compound, space group, theory, result
Ru(Se₂O₅)(SeO₄), #9, r2SCAN meta-GGA, bandgap pressure coefficient αP 1.5 meV/GPa; computed ∂Eg/∂(ln V) -0.05 eV; computed rate of change of the minimum vertical gap with the natural logarithm of volume -0.06 eV; logarithmic derivative of the magnetic moment with respect to volume 0.06; K 35.6 GPa
Rb₃Cu₂MnBr₈, #164, HSE06 hybrid DFT, computed bandgap energy 0.0 eV
La3Mg3PtIn2, P-62m, r2SCAN meta-GGA, average Bader charge of La 1.28 e; average Bader charge of Mg 1.27 e; average Bader charge of Pt -3.30 e; average Bader charge of In -2.17 e
BaInVF₆, #156, r2SCAN+U, magnetic moment at the V site 1.53 μB